Calculated properties

With r2SCAN+rVV10, we obtain for a surface Ru atom (bonded to 2 H and 9 Ru, and to Si of the adsorbate; level with the adsorbate-free surface's top heavy atom) beside intact adsorbed SiH3 on Ru(0001), with a full layer of H in fcc hollows (coverage 0.99 per nm²) (remark: a bond of the surface opens) a r(Ru-H) of 1.89 Å, a shortest Ru–Ru bond length of 2.59 Å, a longest Ru–Ru bond length of 2.71 Å and an interatomic distance of the Ru-Si bond (substrate to adsorbate) of 2.92 Å.